## amorphous ternary oxide containing indium and zinc in a mole ratio of 1 to 3, O atom (of those within 4 Å) whose 1s level changes most at interstitial H (charge -1)
HSE06 on r²SCAN geometries results
remark: such values missed their lab check; a learned potential made the glass; some sites may ionize in a larger cell; some sites aren't minima in HSE06; some sites include a lasting rearrangement of the glass; most sites probably have a lower form
size of the quadrupole coupling C_Q of ¹⁷O (mean over 28 sites): 2.79 MHz
size of the quadrupole coupling C_Q of ¹⁷O (lowest of 28 sites): 0.80 MHz
size of the quadrupole coupling C_Q of ¹⁷O (highest of 28 sites): 5.15 MHz
scatter (1σ) of the size of the quadrupole coupling C_Q of ¹⁷O (over 28 sites): 1.19 MHz
size of the quadrupole coupling C_Q of ¹⁷O (mean over the 7 sites where it's bonded to 2 In and 2 Zn): 2.03 MHz
size of the quadrupole coupling C_Q of ¹⁷O (mean over the 13 sites where it's bonded to 1 In and 3 Zn): 2.86 MHz

## amorphous multicomponent oxide with In, Ga and Zn cations in a mole ratio of 5:1:6, O atom (of those within 4 Å) whose 1s level changes most at an O vacancy holding one H (charge +1)
LAK on r²SCAN geometries results
remark: such values missed their lab check; a learned potential made the glass; some sites include a lasting rearrangement of the glass
size of the quadrupole coupling C_Q of ¹⁷O (mean over 21 sites): 3.13 MHz
size of the quadrupole coupling C_Q of ¹⁷O (lowest of 21 sites): 1.51 MHz
size of the quadrupole coupling C_Q of ¹⁷O (highest of 21 sites): 5.98 MHz
scatter (1σ) of the size of the quadrupole coupling C_Q of ¹⁷O (over 21 sites): 1.24 MHz
size of the quadrupole coupling C_Q of ¹⁷O (mean over the 3 sites where it's bonded to 2 In and 1 Ga): 4.11 MHz
size of the quadrupole coupling C_Q of ¹⁷O (mean over the 3 sites where it's bonded to 2 In and 1 Zn): 4.60 MHz

## amorphous In-Ga-Zn oxide (In:Ga:Zn = 2:1:2), hydroxyl's O at an O vacancy holding two H (charge +2)
HSE06 on r²SCAN geometries results
remark: such values missed their lab check; a learned potential made the glass; some sites aren't minima in HSE06; some sites include a lasting rearrangement of the glass
size of the quadrupole coupling C_Q of ¹⁷O (mean over 7 sites): 5.12 MHz
size of the quadrupole coupling C_Q of ¹⁷O (lowest of 7 sites): 3.47 MHz
size of the quadrupole coupling C_Q of ¹⁷O (highest of 7 sites): 6.57 MHz
scatter (1σ) of the size of the quadrupole coupling C_Q of ¹⁷O (over 7 sites): 1.11 MHz

## amorphous ternary oxide containing indium and gallium in a mole ratio of 1 to 5, O atom (of those within 4 Å) whose 1s level changes most at an O vacancy (charge +2)
r²SCAN results
remark: such values missed their lab check; a learned potential made the glass; some sites aren't minima in HSE06; most sites include a lasting rearrangement of the glass
size of the quadrupole coupling C_Q of ¹⁷O (mean over the 4 sites where it's bonded to 2 In and 2 Ga): 3.84 MHz
size of the quadrupole coupling C_Q of ¹⁷O (mean over the 6 sites where it's bonded to 1 In and 2 Ga): 5.96 MHz

## amorphous multicomponent oxide with In, Ga and Zn cations in a mole ratio of 2:1:3, hydroxyl's O at interstitial H (charge +1)
HSE06 on r²SCAN geometries results
remark: such values missed their lab check; a learned potential made the glass; some sites include a lasting rearrangement of the glass
size of the quadrupole coupling C_Q of ¹⁷O (mean over 29 sites): 5.16 MHz
size of the quadrupole coupling C_Q of ¹⁷O (lowest of 29 sites): 2.97 MHz
size of the quadrupole coupling C_Q of ¹⁷O (highest of 29 sites): 6.82 MHz
scatter (1σ) of the size of the quadrupole coupling C_Q of ¹⁷O (over 29 sites): 0.97 MHz
size of the quadrupole coupling C_Q of ¹⁷O (mean over the 8 sites where it's bonded to 2 In and 1 Zn): 5.09 MHz
size of the quadrupole coupling C_Q of ¹⁷O (mean over the 3 sites where it's bonded to 3 In): 5.50 MHz

## reduced-density amorphous InGaZnO4 (ρ = 5.53 g cm⁻³), hydroxyl's O at interstitial H (charge +1)
HSE06 on r²SCAN geometries results
remark: such values missed their lab check; a learned potential made the glass; some sites aren't minima in HSE06; some sites include a lasting rearrangement of the glass
size of the quadrupole coupling C_Q of ¹⁷O (mean over 37 sites): 6.04 MHz
size of the quadrupole coupling C_Q of ¹⁷O (lowest of 37 sites): 3.24 MHz
size of the quadrupole coupling C_Q of ¹⁷O (highest of 37 sites): 7.48 MHz
scatter (1σ) of the size of the quadrupole coupling C_Q of ¹⁷O (over 37 sites): 0.95 MHz
size of the quadrupole coupling C_Q of ¹⁷O (mean over the 7 sites where it's bonded to 1 Ga and 2 Zn): 6.04 MHz
size of the quadrupole coupling C_Q of ¹⁷O (mean over the 6 sites where it's bonded to 2 In): 6.51 MHz

## amorphous form of Ga2O3, O atom (of those within 4 Å) whose 1s level changes most at an O vacancy (charge +2)
HSE06 on r²SCAN geometries results
remark: such values missed their lab check; a learned potential made the glass; some sites aren't minima in HSE06; some sites include a lasting rearrangement of the glass
size of the quadrupole coupling C_Q of ¹⁷O (mean over 39 sites): 5.73 MHz
size of the quadrupole coupling C_Q of ¹⁷O (lowest of 39 sites): 3.66 MHz
size of the quadrupole coupling C_Q of ¹⁷O (highest of 39 sites): 7.75 MHz
scatter (1σ) of the size of the quadrupole coupling C_Q of ¹⁷O (over 39 sites): 1.10 MHz
size of the quadrupole coupling C_Q of ¹⁷O (mean over the 34 sites where it's bonded to 3 Ga): 5.91 MHz
size of the quadrupole coupling C_Q of ¹⁷O (mean over the 3 sites where it's bonded to 4 Ga): 3.91 MHz